Simulation summary

Sn2WMoS8 in Pmm2 by PBE+D3(BJ) → E<sub>form</sub> -0.43 eV per atom
monoclinic dicopper telluride in C2/c by RPBE → E<sub>form</sub> 0.05 eV per atom; vs measured: Cu2Te (phase not stated): formation enthalpy -10 kcal/mol (298 K)
SrMgS2 in P4/mmm by revTPSS (remark: doubtful: it includes the strain energy of another functional's geometry) → E<sub>form</sub> -1.72 eV per atom
rhombohedral GdLaNi<sub>7</sub> in R-3m by PBE+U → E<sub>form</sub> -0.33 eV per atom
tetragonal Pb<sub>2</sub>HfTiO<sub>6</sub> in P4/mmm by r2SCAN+rVV10 → E<sub>form</sub> -2.76 eV per atom
tetragonal Li<sub>2</sub>SiWO<sub>6</sub> in P4/m by DFT (r2SCAN) → E<sub>form</sub> -2.36 eV per atom
Pb2SnTiO6 in P4/mmm by DFT-PBE (remark: doubtful: it includes the strain energy of another functional's geometry) → E<sub>form</sub> -1.73 eV per atom
tetragonal Sc<sub>2</sub>O<sub>2</sub>Te in I4/mmm by vdW-DF-cx (remark: doubtful: it includes the strain energy of another functional's geometry) → E<sub>form</sub> -2.90 eV per atom
CuGaO2 in P4mm by PBE+D3(BJ) → E<sub>form</sub> -0.71 eV per atom
AgCuIn2 in P4mm by DFT (LDA) → E<sub>form</sub> 0.07 eV per atom
tetragonal PbCdPF in P4/nmm by rVV10 → E<sub>form</sub> -0.88 eV per atom
orthorhombic Pb<sub>3</sub>ZrF<sub>10</sub> in Pmmm by DFT (LDA) (remark: doubtful: it includes the strain energy of another functional's geometry) → E<sub>form</sub> -2.94 eV per atom
trigonal GaB<sub>3</sub>N<sub>2</sub>P<sub>2</sub> in P3m1 by PET-OMat-S (machine-learned potential) → E<sub>form</sub> -0.29 eV per atom
monoclinic CoNiSnS<sub>4</sub> in Cm by DFT (r2SCAN) (remark: doubtful: it includes the strain energy of another functional's geometry) → E<sub>form</sub> -0.42 eV per atom
trigonal In<sub>4</sub>P<sub>3</sub>Sb in P3m1 by PET-OMat-S (machine-learned potential) → E<sub>form</sub> -0.16 eV per atom
rhombohedral ZrGeSi<sub>4</sub>N<sub>8</sub> in R3m by PET-MAD-S 1.6 (machine-learned potential) → E<sub>form</sub> -0.86 eV per atom
tetragonal lanthanum orthotantalate in P-4m2 by DFT-PBEsol → E<sub>form</sub> -3.00 eV per atom
monoclinic Sb<sub>4</sub>S<sub>3</sub>Te<sub>3</sub> in C2/m by PET-OMat-S+D3(BJ) (machine-learned potential) → E<sub>form</sub> -0.19 eV per atom
cubic Sr<sub>2</sub>TiPbO<sub>6</sub> in Fm-3m by DFT-PBE → E<sub>form</sub> -2.37 eV per atom
cubic VPd<sub>2</sub>Pb in Fm-3m by revPBE (remark: not the ground state; doubtful: it includes the strain energy of another functional's geometry) → E<sub>form</sub> -0.03 eV per atom
hexagonal TaSiC<sub>2</sub> in P6<sub>3</sub>mc by DFT-PBEsol → E<sub>form</sub> 0.10 eV per atom
trigonal Ga<sub>3</sub>PAs<sub>2</sub> in P3m1 by PBE+D3 → E<sub>form</sub> -0.39 eV per atom
AgNaF2 in R-3m by DFT-PBE (remark: doubtful: it includes the strain energy of another functional's geometry) → E<sub>form</sub> -1.85 eV per atom
rhombohedral LiMoC<sub>2</sub> in R-3m by DFT (r2SCAN) → E<sub>form</sub> 0.50 eV per atom